formula  system  functional  remark  result
amorphous SiCN:H with a hydrogen content of 39 at.% (simulation cell Si₃₆N₂₂C₂₈H₅₄)  reaction Si-H + CH3OH → Si-OCH3 + H2 of one molecule with one Si-H bond, at one 1.49 Å bond picked as typical, with the attacked Si bonded to 1 H, 2 N and 1 C, and the leaving H to 1 Si, in the product  r2SCAN+rVV10  the glass is a bond-switching model  net charge on the attacked Si by Bader partitioning 3.05 e; AIM charge on the oxygen atom from the reactant molecule -1.39 e
substitutional As on the S site in freestanding 1T-SnS₂ monolayer  -  HSE06  one charge is never the lowest in HSE06 (negative U); such values missed their lab check  charge-state transition level (+1/0) referenced to the VBM 1.40 eV; charge-state transition level (+1/0) under the CBM 1.12 eV; defect level ε(+1/0) with respect to the vacuum level -6.04 eV; charge-state transition level (0/-1) referenced to the VBM 1.30 eV; charge-state transition level (0/-1) under the CBM 1.22 eV; defect level ε(0/-1) with respect to the vacuum level -6.14 eV